formula & system & method & remark & adsorption-induced vacuum level shift ΔE_vac (relative to the surface without adsorbate) [eV] \\
\hline
α-cristobalite SiO2(101) with 4.9 Q³ silanols/nm² & adsorbed product of the step O-Hf(NEtMe)3* + H → O-Hf(NEtMe)2* + HNEtMe (earlier: Hf(NEtMe)4 binds at O-H and loses NEtMe as HNEtMe), adsorbate coverage of 0.61 per nm² & r2SCAN on r2SCAN+rVV10 geometries & the product may have lower forms & -0.39 \\
F-terminated Si(100)-(2×1) (one F per dimer atom) & reacted CoCp(CO)2 (inserted into a surface Si-Si bond), adsorbate coverage of 0.85 per nm² & r2SCAN on r2SCAN+rVV10 geometries & other products may be lower & -1.08 \\
a-HfO2 functionalized with OH at 6.7 groups/nm² & reacted HF (split into F (on Hf) and H (on O)), adsorbate coverage of 0.84 per nm² & r2SCAN on r2SCAN+rVV10 geometries & one small patch, and a learned potential made the glass; other products may be lower & -0.23 \\
amorphous Si3N4 with 4.3 NH2 and 4.3 NH per nm² & intact adsorbed Hf(NMe2)4, coverage 0.86 per nm² & r2SCAN on r2SCAN+rVV10 geometries & one small patch, and a learned potential made the glass; the surface is metastable, as it has a lower form; a bond of the surface opens & -0.14 \\